First-principles data

Within harmonic transition-state theory on r²SCAN+rVV10//rev-vdW-DF2, CO2 dissociation to CO + O on Mo(110) with 10.7 preadsorbed CO per nm² (supercell area of 1.12 nm²) (remark: the same calculation in rev-vdW-DF2 missed its lab check on clean surfaces' barriers; any barrier to entering the layer is left out; the saddle is mainly another motion than the bond's breaking) is found to have a log10 of the reactive sticking coefficient at 300 °C, neglecting site blocking by the layer of -1.7.